Crystal	Symmetry	System	Method	Remark	Result
Sn3MgO4	Amm2	-	HSE06	-	mean electron effective mass 0.31 m_e
ScCuSe2	C2/m	-	PBEsol	-	formation energy -1.13 eV/atom
CuNb2S5O	P1	+4.5% uniaxial strain along [010], other dimensions held	HSE12s	-	density of states within about 0.2 eV of the Fermi level 0.209 states/eV per atom; energy relative to the unstrained cell 10.88 meV/atom; uniaxial stress, positive in tension 3.554 GPa
Mg2In2Se5	P-3m1	-	PET-MAD-S 1.6+D3(BJ) (machine-learned potential)	without LO-TO splitting	highest zone-center phonon frequency 311 cm-1